DFT (r2SCAN) run on O vacancy defect near the polar-face SiO2/4H-SiC interface, model no. 3, 0.8 Å into the amorphous SiO2 from interface 1, the Si face, (0001), of 4H-SiC against SiO2, at a site bonded to 2 Si (remark: one site in one model; one charge is only metastable; the carrier is trapped on other atoms nearby; the same calculation in HSE06 missed its lab check) finished: E(0/-1) − EV in terms of the 4H-SiC valence band edge = 2.99 eV